## cubic WMn [#221]
DFT (LDA) results
remark: not the ground state; doubtful: it includes the strain energy of another functional's geometry
energy relative to the Cmm2 structure: -60.40 meV/atom